Computed values

- CoFe (space group Cmmm): r2SCAN (remark: doubtful: it includes the strain energy of another functional's geometry) energy per atom referenced to the Amm2 structure 2.66 meV/atom
- Sr2ZrTiO6 (space group Amm2), started as Cm: AM05+U energy per atom referenced to the Amm2 structure 0.00 meV/atom
- MgZnO2 (space group P3m1): PBE+D3 (remark: doubtful: it includes the strain energy of another functional's geometry) energy per atom referenced to the Amm2 structure -7.88 meV/atom
- Sr2ZrHfO6 (space group P4mm): vdW-DF-C09 (remark: doubtful: it includes the strain energy of another functional's geometry) energy per atom referenced to the Amm2 structure 0.40 meV/atom
- B2 nickel monoaluminide (space group Pm-3m): EAM (force field) energy per atom referenced to the Amm2 structure 60.93 meV/atom
- BaTiS3 (barium titanium trisulfide) (space group P4mm): PBEsol energy per atom referenced to the Amm2 structure 0.59 meV/atom
- rhombohedral double perovskite Ba2BiTaO6: MACE-MPA-0+D3(BJ) (machine-learned potential) energy per atom referenced to the Amm2 structure -98.40 meV/atom
- SrZrO3 (strontium zirconium oxide) (space group P4mm): r2SCAN+rVV10 (remark: doubtful: it includes the strain energy of another functional's geometry) energy per atom referenced to the Amm2 structure -0.09 meV/atom
- cubic lead zirconium oxide: WC (remark: doubtful: it includes the strain energy of another functional's geometry) energy per atom referenced to the Amm2 structure 43.39 meV/atom
- NaLaZr2O6 (space group Fm-3m): MACE-MPA-0 (machine-learned potential) energy per atom referenced to the Amm2 structure 108.4 meV/atom
- Pb2SSe (space group P4/mmm): PBE (remark: doubtful: it includes the strain energy of another functional's geometry) energy per atom referenced to the Amm2 structure -53.24 meV/atom
- Sr2ZrSnO6 (space group I4/m): rigid-ion Morse (force field) energy per atom referenced to the Amm2 structure -12.60 meV/atom